Computed values

Within RPBE//rev-vdW-DF2, HF(ads) on CoSi(100) with Co/Si termination (remark: the same calculation in rev-vdW-DF2 missed its lab check) is found to have a ΔE_ads (negative for stable adsorption) of -0.03 eV.
Within rev-vdW-DF2//r²SCAN+rVV10, TMIn on the bare AlN(10-10) surface (adsorbed without dissociation, 1.08/nm²) (remark: not checked against measurements; partly dissociated, with a bond stretched by over 18%; at best metastable, as a reacted form is lower in r2SCAN+rVV10) is found to have a binding energy to the surface (negative if bound) of -2.19 eV.
RuCpEt(CO)2 adsorbed on amorphous Si2N2O with 1.7 NH2, 3.4 OH and 3.4 NH per nm² (adsorbed without dissociation, 0.85/nm²) was studied in r²SCAN+rVV10 (remark: not checked against measurements; one small patch, and a learned potential made the glass; the surface is metastable, as it has a lower form), where its binding energy to the surface (negative if bound) equals -0.84 eV.
Al(OiPr)3 adsorbed on α-cristobalite SiO2(101) with 4.9 single silanols per nm² (coverage 0.61 per nm², intact) was studied in RPBE-D3//r²SCAN+rVV10 (remark: the same calculation in r2SCAN+rVV10 missed its lab check; counts from the monomer, though the vapour can be largely dimers), where its binding energy to the surface (negative if bound) equals -1.80 eV.
TiCl4 on clean amorphous HfO2 (adsorbed without dissociation, 0.84/nm²) was studied in ωB97M-V//r²SCAN+rVV10 (remark: not checked against measurements; partly dissociated, with a bond stretched by over 18%; one small patch, and a learned potential made the glass), where its binding energy to the surface (negative if bound) equals -3.38 eV.
SiH3(NiPr2)/Rh(111), clean surface (adsorbed without dissociation, 1.01/nm²) was studied in vdW-DF2 (remark: the same calculation in r2SCAN+rVV10 missed its lab check; at best metastable, as a reacted form is lower in r2SCAN+rVV10), where its binding energy to the surface (negative if bound) equals -0.63 eV.
iodine adatom on the (111) face of Al3Sc with both aluminum and scandium in the terminating layer was studied in r²SCAN+rVV10//rev-vdW-DF2 (remark: the same calculation in rev-vdW-DF2 missed its lab check), where its ΔE_ads (negative for stable adsorption) equals -3.10 eV and its energy of formation from HI(g) and H2(g) equals -2.01 eV.
HfBr4/β-Si3N4(0001) with 6.0 NH2 and 6.0 NH per nm² (adsorbed without dissociation, 0.67/nm²) was studied in ωB97M-V//r²SCAN+rVV10 (remark: not checked against measurements), where its binding energy to the surface (negative if bound) equals -1.37 eV.
adsorbed MoO2Cl2 on rutile SnO2(110) after fluorination to 4.7 terminal plus 4.7 bridging F per nm² (adsorbed without dissociation, 0.78/nm²) was studied in HSE06-D3//r²SCAN+rVV10 (remark: not checked against measurements; depends on the slab's thickness; at best metastable, as a reacted form is lower in r2SCAN+rVV10), where its binding energy to the surface (negative if bound) equals -0.65 eV.
BCl3 adsorbed on GaN(0001), with OH on three in four of the top Ga atoms and H2O on the rest (coverage 0.95 per nm², intact) was studied in HSE06-D3//r²SCAN+rVV10 (remark: not checked against measurements; the slab has an unscreened polarization field; the surface is metastable, as it has a lower form; at best metastable, as a reacted form is lower in r2SCAN+rVV10; a bond of the surface opens), where its binding energy to the surface (negative if bound) equals -1.88 eV.
Within r²SCAN+rVV10, atomic O adsorbed on hydroxylated tetragonal SrTiO3(001), SrO-ended, with 3.3 OH that bridge two Sr and 3.3 lattice OH per nm² (coverage of 0.83 nm⁻²) (remark: not checked against measurements; the real surface's reconstruction is left out; the surface is metastable, as it has a lower form; a bond of the surface opens) is found to have a binding energy to the surface (negative if bound) of -2.62 eV and an adsorption energy relative to ½ O2 of 0.21 eV.
Within rev-vdW-DF2, Cu(hfac)(cod) adsorbed on Al-terminated θ-CuAl2(001) (cod: 1,5-cyclooctadiene, hfac: hexafluoroacetylacetonate) (remark: this method missed its lab check; a bond is so stretched that an adsorbate may be little more than its pieces; some starts fell apart, so it may be short-lived) is found to have a ΔE_ads (negative for stable adsorption) of -3.12 eV and a reaction energy of formation from solid copper and the gases CH4, H2O, HF and H2 of 14.83 eV.
CoCp(CO)2 adsorbed on bare Cu(111) (adsorbed without dissociation, 1.14/nm²) was studied in rev-vdW-DF2 (remark: the same calculation in r2SCAN+rVV10 missed its lab check), where its binding energy to the surface (negative if bound) equals -0.97 eV.
Within ωB97M-V//r²SCAN+rVV10, Zr(NMe2)4 adsorbed on hydroxylated hexagonal La2O3(0001), with 10.0 OH per nm² (coverage 0.83 per nm², intact) (remark: not checked against measurements; one of several forms of this termination; the surface is metastable, as it has a lower form) is found to have a binding energy to the surface (negative if bound) of -2.21 eV.
atomic S adsorbed on Ir(111), with a quarter layer of O in fcc hollows (2×2) (coverage of 0.98 nm⁻²) was studied in rev-vdW-DF2 (remark: not checked against measurements), where its binding energy to the surface (negative if bound) equals -4.88 eV.
Within ωB97M-V//r²SCAN+rVV10, PH3 adsorbed on a freestanding MoS2 monolayer with one S vacancy per 16 top-layer S sites (adsorbed without dissociation, 0.72/nm²) (remark: not checked against measurements) is found to have a binding energy to the surface (negative if bound) of -0.31 eV.